a free-standing (001) film of 6 cation layers cut from polar orthorhombic (Pca21) Hf0.5Zr0.5O2, polar axis c, Hf and Zr in alternate planes, 1×2 cell, with 2 × (OH⁻ added on the positive face and H⁺ added on the negative face), doped with 1 Ba for Hf and 1 O vacancy per 53 Å² cell, dopants in the outermost cation layer at the polarization's negative face by LDA on r²SCAN+rVV10 geometries (remark: the same calculation in r2SCAN+rVV10 missed its lab check; includes a rearrangement of a face with the dopants in the middle) → segregation energy of Ba from the film's middle, negative if favorable -2.485 eV per Ba